{"formula": "HfNiCuSi2", "sg": "I-4m2", "xc": "PBEsol with spin–orbit coupling", "phonon energy below which half of the resistivity at 77 K lies [meV]": 14}